Calculated properties

We ran DFT (PBEsol) on a (100) film of Hf2Te (about 8 Å thick) and found that its work function is 4.0 eV.

We ran r2SCAN meta-GGA on Cd substituting for B in MnB2GeO6 in R-3 (1 in 8) and found that its substitution energy is 6.6 eV.

We ran DFT (PBEsol) on orthorhombic PbSrCu2Lu2Se6 in Amm2, orthorhombic (remark: doubtful) and found that its hole mass (harmonic mean over directions) is 1.294 m_e.

We ran r2SCAN meta-GGA on orthorhombic Nb2TaZn3F18 in Immm, orthorhombic (remark: doubtful: the average over energy may be far from the value at the Fermi level itself, and can even change the other way) and found that its density of states within about 0.4 eV of the Fermi level is 1.016 states/eV per atom.

We ran r2SCAN+rVV10 on tetragonal CoSrSi in P4/nmm, tetragonal and found that its volume is 23 Å³/atom.

We ran r2SCAN+rVV10 on substitutional Ga on the Zn site (Ga(Zn)) in monoclinic SnZnSi2O7 in C2/c, monoclinic (sublattice concentration 1/4) and found that its calculated widest gap near the Fermi level is 2.254 eV and its calculated gap between filled and empty levels is 0.448 eV.

When the (0001) rhombohedral In2Au2Ni3 surface in R-3m, rhombohedral (d_slab = 6.7 Å) is calculated with HSE06 hybrid DFT, the calculated band gap is 0.0 eV.

We ran r2SCAN meta-GGA on ZnSnWO6 in P-31c and found that its volume is 11 Å³/atom.

We ran HSE06 hybrid DFT on substitutional As on the Se site (As(Se)) (site 4 of 5) in monoclinic ordered CdSe0.875Te0.125 in Pm, monoclinic (sublattice concentration 1/14) (remark: doubtful: a missing or small moment may come from starting with too little spin, or none) and found that its calculated widest gap near the Fermi level is 0.924 eV and its calculated gap between filled and empty levels is 0.000 eV.

When substitutional Ag on the Pb site (Ag(Pb)) in trigonal Sn2PbS3 in P-3m1, trigonal (sublattice concentration 1/4) is calculated with HSE06 hybrid DFT, the calculated gap between filled and empty levels is 0.000 eV.

We ran r2SCAN+rVV10 on a neutral Ir-on-Sc antisite (Ir(Sc)) (11-fold site) in rhombohedral Co2IrSc4 in R-3m, rhombohedral (28-site supercell) and found that its density of states within about 0.4 eV of the Fermi level is 0.611 states/eV per atom.

When a neutral Pd-on-Sr antisite (Pd(Sr)) (20-fold site) in monoclinic ZnPd2Sr in C2/m, monoclinic (36-site supercell) is calculated with vdW-DF2, the density of states within about 0.4 eV of the Fermi level is 0.301 states/eV per atom.

We ran r2SCAN+SOC on substitutional Rb on the Ba site (Rb(Ba)) in hexagonal InPt2Ba in P63/mmc, hexagonal (sublattice concentration 1/8) and found that its substitution energy is 1.9 eV.

We ran PBEsol+SOC on trigonal Ba3Ga3Si2NbO14 in P321, trigonal and found that its calculated widest gap near the Fermi level is 3.517 eV and its calculated gap between filled and empty levels is 3.517 eV.

When the (10-11) mu-Ni6Ta7 surface (d_slab = 12.5 Å) is calculated with DFT (PBEsol), the surface energy is 3.1 J/m2.

We ran DFT (PBEsol) on the (100) tetragonal Ir2NpSi2 surface in P4/nmm, tetragonal (d_slab = 6.1 Å) (remark: not the ground state) and found that its surface energy is 2.0 J/m2.

When rhombohedral TiFeBiSrO6 in R3, rhombohedral is calculated with PBEsol+DMFT (remark: not the ground state), the largest lasting moment of a d shell in the paramagnet is 4.675 μB and the largest instantaneous moment of a d shell is 4.707 μB.

We ran HSE06 hybrid DFT on the (100) tetragonal ordered AlP0.2Sb0.8 surface in I-4, tetragonal (d_slab = 4.7 Å) (remark: doubtful: the gap is so narrow that the bands may be crossed or inverted) and found that its calculated smallest direct gap is 0.485 eV.

When a neutral Ag vacancy (V(Ag)) (site 2 of 4) in monoclinic Cu3Ag5 in Cm, monoclinic (32-atom simulation cell, Cu-rich chemical potentials) is calculated with r2SCAN meta-GGA, the formation energy is 1.1 eV.

When Pt substituting for Al (next to 6 Al and 8 Ru) in Ru2Al3 in I4/mmm (16.7% Pt) is calculated with PBEsol+DMFT, the largest lasting moment of a d shell in the paramagnet is 0.091 μB and the largest instantaneous moment of a d shell is 1.435 μB.

We ran PBEsol+DMFT on tetragonal Cr2LaSiGeC in P4mm, tetragonal and found that its calculated band gap is 0.0 eV.

When SnGe2Si3N8 in Cc is calculated with DFT (PBEsol), the mean electronic relative permittivity is 4.898 and the long-wavelength refractive index (mean over directions) is 2.213.

When the (100) tetragonal Co3Ta surface in I4/mmm, tetragonal (d_slab = 7.2 Å) is calculated with HSE12s, the magnetic moment is 1.2 μB/atom.

We ran TM on a neutral Zn vacancy (V(Zn)) (next to 4 Te) in orthorhombic Zn2Hg3SeTe4 in Imm2, orthorhombic (30-atom supercell, elemental reference states) (remark: doubtful: it includes the strain energy of another functional's geometry) and found that its formation energy is 1.9 eV.